{"formula": "Li6AgAuO2", "sg": "P-6m2, hexagonal", "xc": "SevenNet-0 (machine-learned potential)", "lowest optical phonon at the zone centre (negative if imaginary) [cm⁻¹]": -64.71}
{"formula": "ordered Cd0.25Zn0.25Hg0.5S0.25Te0.75", "sg": "Amm2, orthorhombic", "case": "biaxially strained by -0.8% in the (001) plane", "xc": "DFT (r2SCAN)", "lowest optical phonon at the zone centre (negative if imaginary) [cm⁻¹]": 19.20}
{"formula": "ordered In0.5Al0.5P0.5Sb0.5", "sg": "P222_1, orthorhombic", "xc": "DFT (r2SCAN)", "lowest optical phonon at the zone centre (negative if imaginary) [cm⁻¹]": 53.01}
{"formula": "BeCd4SSe4", "sg": "Imm2, orthorhombic", "xc": "DFT (r2SCAN)", "lowest optical phonon at the zone centre (negative if imaginary) [cm⁻¹]": 32.12}